Computed values

| Formula | Symmetry | System | Theory | Remark | Interatomic distance from Ti to each of its 3 nearest P among the neighbours of Ti and of its original site [Å] | Ti–P stretching force constant for the 3 nearest P atoms among the neighbors of Ti and of its initial site [eV/Å²] | Interatomic distance from Ti to each of its 3 nearest B among the neighbours of Ti and of its original site [Å] | Ti–B stretching force constant for the 3 nearest B atoms among the neighbors of Ti and of its initial site [eV/Å²] | Ti–P distance (4th nearest P among the neighbors of Ti and of its original site) [Å] | Stretching constant k(Ti–P) for the 4th nearest P among atoms neighboring Ti or its starting site [eV/Å²] |
|---|---|---|---|---|---|---|---|---|---|---|
| zinc-blende BP | F-43m | Ti on B's site, charge +1, Ti relaxed off the site | HSE06 hybrid DFT | from a small supercell, whose images affect the defect strongly | 2.22 | 16.8 | 2.57 | 1.4 | 2.65 | 3.3 |